Computed values

Q: What does DFT (r2SCAN) give for a Ga atom (bonded to 4 O; 3.29 Å from the defect) at interstitial H (charge -1; as a hydroxyl; nearest metals Ga at 2.5 Å, Zn at 2.6 Å, Ga at 2.7 Å, Zn at 2.8 Å and Ga at 3.0 Å) in amorphous oxide of Ga and Zn in the atomic ratio 5:1 (remark: such values missed their lab check; a learned potential made the glass; metals trap two of the electrons)?
A: The quadrupole interaction constant C_Q of the ⁷¹Ga nucleus is 16.3 MHz and the EFG asymmetry parameter η is 0.82.